Calculated properties

Q: What does r2SCAN+rVV10 give for Zr(NMe2)4 adsorbed on amorphous InGaZnO4 with 6.9 OH per nm² (adsorbed as the whole molecule, 0.86 per square nanometre) (remark: one small patch, and a learned potential made the glass; the surface is metastable, as it has a lower form; at best metastable, as a reacted form is lower in r2SCAN+rVV10)?
A: The minimum Zr-O distance between adsorbate Zr and surface O is 2.20 Å, the minimum N-Ga distance between adsorbate N and surface Ga is 2.00 Å, the minimum H-bond length, surface O-H···N (H···acceptor distance) is 1.61 Å, the largest Zr-N bond length change upon adsorption is 0.214 Å and the largest C-N bond length change upon adsorption is 0.030 Å.

Task: estimate the HSE06-D3(BJ)//r2SCAN+rVV10 result for the reaction [C4H8O]H* + Hf(NMe2)4 → [C4H8O]Hf(NMe2)3* + HNMe2 (Hf(NMe2)4 = tetrakis(dimethylamido)hafnium) at a full inhibitor layer of butanal (bound by butanal + H* → C4H9O*; 3.0 per nm²) on hydroxylated monoclinic ZrO₂ (1̄11) surface with a bridging OH density of 4.5 nm⁻² (surface cell area 1.33 nm²) (remark: not checked against measurements).
Answer: adsorbed-product state energy with respect to the isolated reactants -1.16 eV and reaction energy from the separated reactants to the separated products -0.52 eV

Q: What does HSE give for a gold-for-aluminum substitution in alpha-Al₂O₃ in R3̄c (ground-state configuration in each charge state) (remark: not checked against measurements)?
A: The (−1/−2) CTL above the VBM is 4.13 eV, the pressure coefficient of the (-1/-2) charge transition level with respect to the valence band edge is 19 meV/GPa and the rate of change with pressure of EC − ET for the (-1/-2) level is 32 meV/GPa.

Q: What does PBEsol on r2SCAN geometries give for platinum on the iridium sublattice at the γus configuration for (111) slip by 1/6[112̄] in Ir in Fm3̄m (remark: not checked against measurements)?
A: The segregation energy at the site closest to the fault plane (negative = bound) is -0.162 eV.

Task: estimate the DD-RSH-CAM result for a palladium-for-germanium substitution in ordered Ge₀.₂₅Si₀.₇₅ in P4̄m2 (ordered alloy) (remark: less sure for a partly filled d or f shell; a charge may not be stable; this method missed its lab check).
Answer: (0/−1) CTL above the VBM 0.84 eV and (0/−1) CTL below the CBM 0.05 eV

Q: What does r2SCAN+rVV10 give for wurtzite AlN with Ca on 8.33% of the cation sites and Zr on 8.33% of the cation sites (stress-free, one quasi-random Al40Ca4Zr4N48 cell, uniform polarization reversal through the layered hexagonal structure) (remark: this method missed its lab check; real films switch at far lower fields)?
A: The Ec,int from the path's maximum slope, forward direction is 24.2 MV/cm and the intrinsic coercive field from the maximum slope of the switching path, backward is 22.4 MV/cm.

Q: What does optB88-vdW//rev-vdW-DF2 give for O₂_ads → 2 O_ads on MoSi₂(112) (tetragonal, Si-terminated, O precoverage 7.3 nm⁻²) (supercell area of 1.24 nm²) (remark: the same calculation in rev-vdW-DF2 missed its lab check on clean surfaces' barriers; the layer has a lower arrangement that the search missed; the surface itself rearranges; counts from the reactant's rearranged layer; the top may be too high, as its layer is in a higher form than the reactant's; may include a further rebuilding of the surface; any barrier to entering the layer is left out)?
A: The transition-state energy referenced to the vapour-phase reactant is -3.30 eV.

Q: What does harmonic transition-state theory on r2SCAN+rVV10//rev-vdW-DF2 give for hydrogen transfer from adsorbed CHNH₂ to the Si-terminated HfSi(210) surface (b < c < a setting) to form adsorbed CNH₂ (remark: the same calculation in rev-vdW-DF2 missed its lab check on barriers)?
A: The log10(k1/s⁻¹), forward step, T = 200 °C is 1.6, the log10(k1/s⁻¹), forward step, T = 300 °C is 3.7, the log10(k1/s⁻¹), forward step, T = 400 °C is 5.1 and the log10 of the reverse reaction rate per site in s⁻¹ at unit coverages and 300 °C is 7.0.

Q: What does PW6B95-D3(BJ)//ωB97X-D3(BJ) give for the gas-phase silylation Ti(N(CH3)2)3Cp + Si2H6 → Ti(N(CH3)2)2(SiH3)Cp + SiH3N(CH3)2 (remark: not checked against measurements)?
A: The heat of reaction ΔH at 298 K is 5.7 kJ mol⁻¹.

Q: What does r2SCAN+rVV10 give for a C atom (in C4F6; bonded to F and 2 C, and to Si of the surface) of reacted hexafluorobutadiene (inserted into a surface Si-O bond) on dried a-SiO₂ with strained, exposed Si atoms and 1.4 free OH groups per nm² (adsorbed at an areal density of 0.69/nm²) (remark: one small patch, and a learned potential made the glass; the surface is metastable, as it has a lower form; other products may be lower)?
A: The internuclear distance of the carbon-fluorine bond is 1.41 Å, the C-C bond length (min) is 1.49 Å, the max. C-C bond distance is 1.55 Å, the adsorbate–surface C–Si bond length is 1.91 Å and the z coordinate relative to the highest non-hydrogen atom of the slab without adsorbate is 0.0 Å.

Task: estimate the optB88-vdW//rev-vdW-DF2 result for AlH₂(N,N′-dimethylacetamidinate) adsorbed on Al/Co-terminated CoAl(110) (Me-amd: N,N'-dimethylacetamidinate) (remark: the same calculation in rev-vdW-DF2 missed its lab check on binding energies).
Answer: harmonic ΔG_ads at 200 °C, 10 Pa -2.23 eV, harmonic ΔG_ads at 300 °C, 10 Pa -1.96 eV and harmonic ΔG_ads at 400 °C, 10 Pa -1.69 eV

Task: estimate the r2SCAN-D4//PBE0-D3(BJ) result for the gas-phase reaction Sc(dmae)3 → Sc(dmae)2 + dmae (dmae: 2-dimethylaminoethoxo) (remark: not checked against measurements; the functionals disagree widely).
Answer: bond strength as the dissociation enthalpy at T = 298 K 480.1 kJ mol⁻¹

Q: What does LAK + Boltzmann transport with a constant relaxation time give for In₃Sr in P6₃/mmc (geometry optimized at the r²SCAN level) (remark: the same calculation in r2SCAN missed its lab check on Hall coefficients for a constant mean free path)?
A: The ordinary low-field Hall coefficient RH for B ∥ a at 295 K (negative for electrons) is 0.255 ×10⁻¹⁰ m³/C, the normal Hall coefficient at 295 K in a weak magnetic field parallel to c (negative for n-type conduction) is 6.07 ×10⁻¹⁰ m³/C and the ordinary ⟨RH⟩ (295 K, B → 0, orientation average) is 2.19 ×10⁻¹⁰ m³/C.

Q: What does RPBE ΔSCF on r2SCAN+rVV10 geometries give for an O atom (in C4H10AlO; bonded to C and Al, and to Si of the surface) of reacted AlMe2(OiPr) (split into C4H10AlO (on Ni and Si) and CH3 (on Si)) on pristine (010) facet of Pnma NiSi (smallest lattice constant b) (adsorbed at an areal density of 0.44/nm²) (remark: its lab check passed, but had no case like this; the thin slab distorts; the surface is metastable, as it has a lower form; other products may be lower)?
A: The binding energy Eb of the oxygen 1s level with respect to the Fermi energy after calibration to one experimental line is 532.46 eV.

Q: What does ωB97X-D3(BJ) give for gaseous HfCp(OH)2⁺ (singlet, cation of: (cyclopentadienyl)dihydroxohafnium)?
A: The Hf Hirshfeld charge is 1.02 e, the q_Hirshfeld(Cp) is 0.24 e and the Hirshfeld (stockholder) charge on each hydroxo group is -0.13 e.

Q: What does r2SCAN with spin–orbit coupling + Boltzmann transport with a constant mean free path give for Fe2P-type Pt2Ge in P-62m (r2SCAN structure) (remark: not checked against measurements)?
A: The transverse orbital magnetoresistance Δρ/ρ at Bλ = 100 T nm (averaged over three axes) is 1.5 %, the transverse orbital magnetoresistance Δρ/ρ at Bλ = 1000 T nm (averaged over three axes) is 49 %, the orbital Δρ∥/ρ0 averaged over three axes at Bℓ = 100 T·nm is 0.45 % and the orbital Δρ∥/ρ0 averaged over three axes at Bℓ = 1000 T·nm is 12 %.

Task: estimate the r2SCAN+rVV10 result for the reaction Hf(OiPr)4 → Hf(OiPr)3* + OiPr* (Hf(OiPr)4 = tetraisopropoxohafnium) at a full inhibitor layer of acetylacetone (enol) (bound by Hacac → C5H7O2* + ½ H2; 2.7 per nm²) on clean W(110) (surface cell area 1.48 nm²) (remark: an unconfirmed saddle).
Answer: Bader atomic charge of the Hf atom taking part in the reaction, at the transition state 2.64 e and Bader atomic charge of the O atom taking part in the reaction, at the transition state -1.19 e

Task: estimate the one-shot HSE06 on r2SCAN+rVV10 orbitals and geometries result for a slab model of the monoclinic HfO₂ (011) surface (P21/c, free-standing, 8 cation layers) (double-sided HCl adsorption, 1 per side per 37 Å² cell) (remark: not checked against measurements; sensitive to the arrangement of H).
Answer: change in ionization potential relative to the bare film (from the bulk VBM, averaged over both surfaces) 1.61 eV

Q: What does GGA-PBEsol give for rutile TiO₂ with 1 Al_Ti and 1 H_i per 8-f.u. cell (most stable ordering in the search, (110) layer under 0% equibiaxial strain, P1 phase, a ≤ b along the ideal rutile axes, evaluated for one domain at constant strain and 0 K) (remark: the same calculation in r2SCAN+rVV10 missed its lab check; the cell is polar, so this may be a frozen ferroelectric's response; undoped rutile TiO2 comes out much too soft)?
A: The lowest eigenvalue of ε(0) is 80.0, the intermediate principal value of the static permittivity tensor is 95.4 and the maximum principal static relative permittivity is 185.

Task: estimate the HSE06 ΔSCF on r2SCAN geometries result for P on Si's site next to P on Si's site in β-Si3N4 in P63/m (charge 0, atom: P with 4 N at 1.54 to 1.70 Å, part of the defect) (remark: such values missed their lab check, which had only other elements).
Answer: P 2p core-level binding energy shift relative to substitutional P on the Si site in charge state +1 -1.50 eV

Q: What does r2SCAN with HSE06 band edges give for an indium-for-titanium substitution in anatase TiO₂ in I4₁/amd (Δμi = 0 for all elements, relative to the elemental phases) (remark: not checked against measurements)?
A: The defect formation enthalpy with the Fermi energy at midgap is 6.34 eV and the most stable charge state with the Fermi level at midgap is -1 e.

Q: What does r2SCAN on r2SCAN+rVV10 geometries give for the reaction Si-H + H2S → Si-SH + H2 of one molecule with one Si-H bond in hydrogenated amorphous SiCN with 39 atomic percent hydrogen (simulated as Si₃₆N₂₂C₂₈H₅₄) (minimum from a search over such bonds) (remark: the same calculation in r2SCAN+rVV10 missed its lab check on reaction energies; the glass is a bond-switching model)?
A: The reaction energy E_rxn (w.r.t. the isolated molecule and bare glass, by-product outgassed, negative if downhill) is -0.59 eV.

Task: estimate the ωB97M-V//ωB97X-D3(BJ) result for the fragmentation of gas-phase Sc(NCO)₃⁺ to NCO⁺ and neutral Sc(NCO)₂ (remark: not checked against measurements).
Answer: ΔE_diss(0 K) 6.44 eV

Q: What does ωB97M-V//ωB97X-D3(BJ) give for the gas-phase DI process e⁻ + SiF₂(NiPr₂) → 2e⁻ + SiF₂⁺ + NiPr₂ (remark: not checked against measurements)?
A: The thermochemical threshold Eth(0 K) is 12.61 eV.